Compound; Theory; Remark; Result
PtTeSe on HfS2; r2SCAN+rVV10 with HSE06 band edges; this method failed a lab check: barrier for holes; valence band offset ΔEv (positive if lower in PtTeSe) -1.19 eV
WSeS on MoTe2; r2SCAN+rVV10 with HSE06 band edges; this method failed a lab check: barrier for holes; valence band offset ΔEv (positive if lower in WSeS) 0.782 eV
GaS on SiH; r2SCAN+rVV10 with HSE06 band edges; this method failed a lab check: barrier for holes; valence band offset ΔEv (positive if lower in GaS) 1.26 eV
HfSe3 on MoTeS; r2SCAN+rVV10 with HSE06 band edges; this method failed a lab check: barrier for holes; valence band offset ΔEv (positive if lower in HfSe3) -0.529 eV
CaI2 on ZrNCl; r2SCAN+rVV10 with HSE06 band edges; this method failed a lab check: barrier for holes; valence band offset ΔEv (positive if lower in CaI2) -0.338 eV
ZrS2 on HfNI; r2SCAN+rVV10 with HSE06 band edges; this method failed a lab check: barrier for holes; valence band offset ΔEv (positive if lower in ZrS2) 1.74 eV
MoSeTe/InSe heterobilayer; r2SCAN+rVV10 with HSE06 band edges; this method failed a lab check: barrier for holes; valence band offset ΔEv (positive if lower in MoSeTe) -1.42 eV
InOBr on Mo0.75W0.25Se2; r2SCAN+rVV10 with HSE06 band edges; this method failed a lab check: barrier for holes; valence band offset ΔEv (positive if lower in InOBr) 2.40 eV